r2SCAN+rVV10 run on ZrPtSe2Te2 [Pm], sheet, 2 layers (remark: doubtful) finished: ionization potential = 5.07 eV
PET-OMat-S (machine-learned potential) run on antifluorite magnesium germanide [Fm-3m], neutral germanium antisite on the magnesium site, 24-atom cell, Mg-rich finished: formation energy = 2.03 eV